Simulation summary

Within r2SCAN+rVV10, ZnSbN (Cm) is found to have an imaginary part of the interband dielectric function at 3 eV of 6.0 and an imaginary part of the interband dielectric function at 5 eV of 9.2.
Within r2SCAN, BaMg₄Cu (Pmma) is found to have an imaginary part of the interband dielectric function at 0.5 eV of 84, an imaginary part of the interband dielectric function at 0.75 eV of 43, an imaginary part of the interband dielectric function at 1 eV of 33, an imaginary part of the interband dielectric function at 1.25 eV of 27, an imaginary part of the interband dielectric function at 1.5 eV of 22 and an imaginary part of the interband dielectric function at 2 eV of 16.